Calculated properties

| Formula | Space group | Functional | Result |
|---|---|---|---|
| Rb4YbI6 | R-3c | r²SCAN+rVV10 | occupied I 5p band centre relative to the VBM -4.23 eV |
| K3LiCe3S8 | R-3m, no. 166 | r²SCAN+rVV10 | occupied S 3p band centre relative to the VBM -1.46 eV |